Calculated properties

| formula | space group | system | functional | remark | specific surface energy [J m⁻²] |
|---|---|---|---|---|---|
| FeCo5Al6 | Cmmm | (010) surface, 12.0 Å film | HSE06 | doubtful: it includes the strain energy of another functional's geometry | 2.73 |
| Ag4Al3 intermetallic | R-3m, #166 | (11-20) face, 7.2 Å thick | r²SCAN | - | 1.03 |